First-principles data

crystal; space group; case; functional; remark; result
amorphous SiO2 surface bearing 4.1 OH per square nanometer; -; "etch step (*O)SiF3 + Cl2(g) → *OCl + SiClF3(g) (Cl2 breaking the last Si-O back bond; once the site has reacted with 1 HF), at the Si that starts bonded to F at 1.56, F at 1.57, F at 1.58 and O at 1.59 Å, whose 1.59 Å bond breaks, 1.45 nm² cell"; transition-state theory on HSE06-D3(BJ)//r2SCAN+rVV10 with a CCSD(T) cluster correction; "r2SCAN+rVV10 missed its lab check on barriers; a lower path may exist; one patch of a glass that a learned potential made; one site of one small amorphous model; the surface is metastable, as it has a lower form"; "log10 of the rate of crossing the barrier in s⁻¹ (from the gas at 1 Torr, per free site, 25 °C) -60.5; log10 of the rate of crossing the barrier in s⁻¹ (from the gas at 1 Torr, per free site, 250 °C) -33.7; log10 of the rate of crossing the barrier in s⁻¹ (from the gas at 1 Torr, per free site, 600 °C) -19.4; log10 of the rate constant of crossing the barrier in s⁻¹ (from the adsorbed state, 25 °C) -55.4; log10 of the rate constant of crossing the barrier in s⁻¹ (from the adsorbed state, 250 °C) -26.6; log10 of the rate constant of crossing the barrier in s⁻¹ (from the adsorbed state, 600 °C) -11.3"
wurtzite GaN; P63mc; B on Ga's site next to a vacancy of Ga, charge -1, C1 symmetry, local vibrational mode: the 3rd highest of 6 found about its light atoms, in a phonon gap; RPBE at r2SCAN's lattice; its lab check passed, but had no case like this; harmonic wavenumber 475 cm-1
Si-Ge bond oxidation in an aqueous medium with H2O2 as the oxidizing agent (SiGe represented by a Si(GeH3)(OH)2-GeH3 cluster); -; 6 further explicit waters, etchant at 1 mol/L, multistep oxidation; PBE0-D3(BJ)/SMD//B3LYP-D4; "this method missed its lab check; the change with temperature is unreliable; ωB97M-V's barriers for Ge and SiGe are far above those from measured etch rates"; log10 of the Eyring rate per bond in s⁻¹ (80 °C, 1 mol/L of etchant) 1.1
attack of H3PO4(aq) that breaks the Si–N bond of Si(NH2)2F-NHSiH3 (a cluster representing silicon nitride); -; 6 further explicit waters, etchant at 1 mol/L, associative path; ωB97M-V/C-PCM//B3LYP-D4; "this method missed its lab check; in ωB97M-V/SMD it lies below a neighboring minimum, so is no barrier from that side"; Gibbs energy of the fifth transition state relative to the separated reactants (H transfer, 25 °C) -35.3 kJ/mol
single Pt adatom at a square-microfacet (A-type) step on the Cu(111) surface; -; -; GGA-PBEsol; the adatom is metastable, as it's lower once it enters or rearranges the surface; energy at the step's foot relative to the terrace -1.098 eV
Al3Ru2; I4/mmm, No. 139; freestanding 0.44 nm thick membrane with (110) surface orientation, made, 2 atomic layers, 300 K, current along [1-10]; PBEsol + non-self-consistent spin-orbit coupling on rescaled r2SCAN geometries; "not checked against measurements; functionals differ widely on its moments"; "ballistic conductance per width 4.15 G₀/nm; ballistic conductance per cross-sectional area 0.739 ×10¹⁵ S/m²; ratio to the bulk's ballistic conductance per area 1.45; ratio to the bulk's conductivity (at the same constant relaxation time) 0.995"
Ga-Zn-O in the amorphous phase (Ga:Zn at. ratio 5:1); -; Zn atom (bonded to 6 O at 1.95 to 2.39 Å), defect-free, quenched sample 5; LAK on r2SCAN geometries; "such values missed their lab check; a learned potential made the glass"; quadrupole coupling C_Q of ⁶⁷Zn 13.2 MHz
unsupported (101) nanosheet comprising 8 cationic layers of orthorhombic Pca21-ZrO2; -; polar axis c, 1×2 cell, with 1 × (F⁻ added on the positive face and O replaced by F on the negative face) per 74 Å² cell; LDA on r2SCAN+rVV10 geometries; "not checked against measurements; includes the effect of the field from its faces' net charge; the bare film is only metastable"; energy change from the bare film (per pair of charges put on the faces, taking up HF and giving off H2O, negative if favorable) -5.008 eV
A-type lanthanum oxide; -; vanadium on the La site, charge +1, spin 1/2, about Cs symmetry, nucleus: La with 7 O at 2.37 to 2.72 Å, 3.97 Å from the atom with the most spin, mean of 2 alike; PBEsol on HSE06 geometries; "hardly checked against measurements for such a metal; the isotropic part lacks core polarization"; "isotropic ¹³⁹La hyperfine coupling a -3.31 MHz; axial ¹³⁹La hyperfine coupling b (A∥ = a + 2b) -0.30 MHz"
Ga-Zn-O in the amorphous phase (Ga:Zn at. ratio 2:1); -; "O atom (bonded to 3 Ga and 1 Zn; to 2 Ga and 1 Zn without the defect; 3.95 Å from the defect) at an O vacancy (charge +2; the missing O was bonded to 2 Ga and 1 Zn; nearest metals Ga at 2.0 Å, Ga at 2.3 Å, Zn at 2.5 Å, Ga at 3.1 Å and Ga at 3.4 Å)"; r²SCAN; "such values missed their lab check; a learned potential made the glass; includes a lasting rearrangement of the glass; the sign means little, as η is near 1"; "quadrupole coupling C_Q of ¹⁷O 3.27 MHz; field-gradient asymmetry η 0.99"
Bi adatom on Ir(100); -; -; GGA-PBEsol; the same calculation in r2SCAN+rVV10 missed its lab check on barriers; hopping diffusion barrier in the easiest direction 0.966 eV
aqueous cleavage of the Sn-O bond of Sn(OH)3-OGa(OH)2(H2O) (a cluster model of an oxide of In, Ga, Zn or Sn, such as IGZO or ITO) by H2O2 (keeping its O-O bond); -; 3 further explicit waters, etchant at 1 mol/L, a path on which the metal first binds the new group; ωB97M-V/SMD//B3LYP-D4; "this method missed its lab check; includes the metal's uptake of water; the metal may hold too few waters; forms with a further bridge, which can be much lower, were left out"; "Gibbs energy of the first transition state relative to the separated reactants (Sn-O forms, 25 °C) -39.1 kJ/mol; Gibbs energy of the first intermediate relative to the separated reactants (with the bond whole and a new group other than water on the metal, 25 °C) -64.1 kJ/mol; Gibbs energy of the second transition state relative to the separated reactants (H transfer, 25 °C) -54.7 kJ/mol"
the reaction H2* → 2 H* on Al-terminated Al3Ta(110) precovered with 8.6 CH3 per nm²; -; 1.4 nm² cell; r2SCAN+rVV10//rev-vdW-DF2; "the same calculation in rev-vdW-DF2 missed its lab check on clean surfaces' barriers; the layer has a lower arrangement that the search missed; the saddle is mainly another motion than the bond's breaking"; "activation barrier from the adsorbed reactant 0.70 eV; energy of the transition state relative to the gas-phase reactant 0.65 eV"
Si–O bond cleavage of Si(OH)3–OSi(CH3)3 by the F⁻ anion in aqueous solution (cluster model of a silylated oxide or low-k dielectric film); -; 3 further explicit waters, etchant at 1 mol/L, associative path; ωB97M-V/SMD//B3LYP-D4; this method missed its lab check; "Gibbs energy of the reactant complex relative to the separated reactants (25 °C) 13.4 kJ/mol; Gibbs energy of the first transition state relative to the separated reactants (Si-F forms, 25 °C) 50.2 kJ/mol; Gibbs energy of the intermediate relative to the separated reactants (adduct, 25 °C) 36.6 kJ/mol; Gibbs energy of the second transition state relative to the separated reactants (Si-O breaks, 25 °C) 75.6 kJ/mol; Gibbs energy of the product complex relative to the separated reactants (25 °C) 39.9 kJ/mol"
Mo(N(CH3)2)4 adsorbed on Mo(321) precovered with 3.0 N(CH3)2 per nm²; -; 1.67 nm² cell; rev-vdW-DF2; this method missed its lab check on clean surfaces; adsorption energy (negative if bound) -2.01 eV
a-InGaZnO4 model prepared by cooling at 270 K/ps; -; "O atom (neighbours Ga at 2.01 Å (which has 5 O), In at 2.11 Å (5 O), In at 2.17 Å (6 O); 2.05 Å from the defect) at an O vacancy (charge +2; the missing O was bonded to 3 In and 1 Ga; nearest metals In at 2.0 Å, In at 2.2 Å, Ga at 2.8 Å, In at 2.8 Å and In at 3.5 Å), 1 eV broadening, energy scale calibrated to ZnO's measured peak"; LAK with a full core hole on r2SCAN geometries; "not checked against measurements; a learned potential made the glass; the structure isn't a minimum in HSE06; includes a lasting rearrangement of the glass"; "peak cross-section of the O K-edge absorption (1st of 3 peaks) 0.92 Mb; peak cross-section of the O K-edge absorption (2nd of 3 peaks) 0.60 Mb; peak cross-section of the O K-edge absorption (3rd of 3 peaks) 0.40 Mb"